Simulation summary

| Crystal | Symmetry | Theory | Result |
|---|---|---|---|
| tetragonal AuAgTi6 | I4/mmm | WC | density of states within about 0.4 eV of the Fermi level 1.581 states/eV per atom; spin polarisation near the Fermi level -0.96 %; largest spin moment on one atom 0.098 μB |
| hexagonal HfCo6SiGe5 | P6mm | SCAN | density of states within about 0.4 eV of the Fermi level 0.488 states/eV per atom |